Task: estimate the r²SCAN result for a Zn atom (bonded to 3 O; 3.50 Å from the defect) at an O vacancy (charge 0; the missing O was bonded to 1 In and 2 Ga; nearest metals Ga at 1.5 Å, In at 1.9 Å, Ga at 2.7 Å, Zn at 3.2 Å and Zn at 3.3 Å) in low-density a-InGaZnO$_4$ model with ρ = 4.75 g·cm⁻³ (remark: such values missed their lab check; a learned potential made the glass).
Answer: electric quadrupole interaction constant C_Q(⁶⁷Zn) 53.0 MHz and electric field gradient asymmetry parameter 0.34